Simulation summary

compound, symmetry, case, functional, remark, electron work function [eV], experiment
(10-10)-oriented Mg3La3IrPd2 surface, "P-62m, #189", 19.4 Å film, vdW-DF-C09, -, 2.2, -
(11-20)-oriented MgLa2NbO6 surface, "R-3, #148", 8.6 Å film, GGA-PBEsol, -, 3.3, -
(100)-oriented BaMnIrAs2 surface, "I-4m2, #119", 5.9 Å film, HSE06 hybrid DFT, not the ground state, 3.0, -
(100)-oriented SrCuZn3 surface, "Cmcm, #63", 12.0 Å film, GGA-PBEsol, -, 3.6, -
CaC12, "P6/mmm, #191", "freestanding sheet, 1 layer", HSE06+D3(BJ), doubtful, 3.5, -
CaZr4Zn5, P4/mmm, "(101) surface, 6.6 Å film", r²SCAN+rVV10, -, 3.8, -
Ta3V2C5, -, "(100) slab, about 9 Å thick ({211} on the underlying cubic axes), with W for the outermost Ta", HSE06 hybrid DFT, -, 4.4, -
(110)-oriented La3Ag2Zn surface, "P4/mmm, #123", 10.6 Å film, r²SCAN+SOC, -, 2.9, -
(001)-oriented Pd8InGa2 surface, "Immm, #71", 12.1 Å film, HSEsol, -, 4.9, -
(100)-oriented Co3Ag2Al surface, "C2/m, #12", 16.2 Å film, r2SCAN meta-GGA, "doubtful: the cells may differ in a second way, such as a distortion that only some of them made, so their differences needn't come from the stated change", 3.9, -
Y3Sc2, -, "(001) film, about 8 Å thick ({11-21} on the underlying hexagonal axes), with La for the outermost Sc", HSE06 hybrid DFT, -, 2.8, -
Ti2In, P63/mmc, "(11-20) surface, 7.0 Å film", DFT-LDA, -, 4.5, -
Rb4Hg2O, C2/m, "(010) surface, 4.2 Å film", DFT-LDA, -, 2.3, -
AuCu2In4, -, "(100) film, about 11 Å thick (on the ordered crystal's own axes), with Cd for the outermost In", HSE06 hybrid DFT, -, 3.9, -
(110)-oriented Fe3Pt2Ni surface, "P4/mmm, #123", 11.2 Å film, GGA-PBEsol, -, 5.0, -
(110)-oriented AuBi surface, "Fm-3m, #225", 18.6 Å film, r²SCAN+SOC, -, 4.5, -
(100)-oriented TiPtNiZn surface, "I-4m2, #119", 3.8 Å film, r²SCAN+rVV10, doubtful, 4.6, -
(110)-oriented MoRh5Ga4 surface, "P4/mmm, #123", 8.1 Å film, r²SCAN+rVV10, -, 4.8, -
orthorhombic PtSi, Pnma, "(110) surface, 7.6 Å film", r2SCAN meta-GGA, -, 4.9, PtSi (Pnma): work function = 4.97 eV
Ta3Mo, -, "(100) film, about 9 Å thick ({110} on the underlying cubic axes)", r2SCAN meta-GGA, -, 4.8, -
(110)-oriented MnCu2Al Heusler alloy surface, -, 4.1 Å film, DFT-LDA, -, 4.7, -
(110)-oriented WPtAu surface, "P4/nmm, #129", 9.8 Å film, r2SCAN meta-GGA, -, 4.9, -
CoPt2Cu, -, "(110) slab, about 8 Å thick", r2SCAN meta-GGA, -, 5.1, -
(110)-oriented Ag3Cu7 surface, "P4/mmm, #123", 8.0 Å film, HSE12s, -, 4.4, -
(11-20)-oriented BaAuSn surface, "P63/mmc, #194", 4.7 Å film, HSE06 hybrid DFT, -, 3.6, -
Au2GaTe3, Cc, "(010) surface, 13.1 Å film", HSE06 hybrid DFT, -, 5.3, -
(110)-oriented ordered In0.5Ga0.5Bi surface, "C2/m, #12", 8.5 Å film, GGA-PBEsol, -, 4.1, -
(101)-oriented Ti2TaNi2Al5 surface, "P4/mbm, #127", 5.3 Å film, HSE06 hybrid DFT, -, 4.3, -
(001)-oriented Ir2Ni surface, "Pnma, #62", 15.8 Å film, DFT-LDA, -, 5.4, -
LaAg2Zn2, -, "(100) slab, about 8 Å thick (on the ordered crystal's own axes), with Hg for the outermost Ag", GGA-PBEsol, -, 3.7, -
(001)-oriented PdNi2P surface, "Cmcm, #63", 13.0 Å film, HSE06 hybrid DFT, -, 4.2, -
(11-20)-oriented Ru2CoNi surface, "P-6m2, #187", 7.8 Å film, GGA-PBEsol, -, 4.6, -